Simulation summary

Task: estimate the HISS result for substitutional Sn on an Ga site with added H near the amorphous HfO2/amorphous InGa3Zn2O8 interface (6.3 Å from interface 1 on the amorphous InGa3Zn2O8 side) (remark: one site in one model; not checked against measurements).
Answer: DFT reaction energy of passivation against H2 molecules, EF at mid-gap in amorphous InGa3Zn2O8 (negative values exothermic) -1.89 eV